Q: What does r²SCAN+rVV10 give for the reaction HfCl4 → HfCl3* + Cl* at a full inhibitor layer of benzotriazole (bound by benzotriazole → C6H5N3*; 1.9 per nm²), less one molecule per cell, on clean (0001) facet of Ru (slab cell with a surface area of 1.57 nm²)?
A: The QTAIM charge of the reacting Ru atom at the transition state is 0.11 e, the QTAIM charge of the reacting Hf atom at the transition state is 2.22 e and the QTAIM charge of the reacting Cl atom at the transition state is -0.56 e.